DFT results

formula & symmetry & case & functional & result \\
\hline
L21 InPd$_2$Mn(110) surface & - & 4.5 Å film & HSE06 & net magnetic moment μ 1.23 μB/atom \\
GaCuSrSi$_2$(100) surface & No. 119 & 6.4 Å film & MACE-MPA-0 (machine-learned potential) & E$_{surf}$ 0.77 J/m2 \\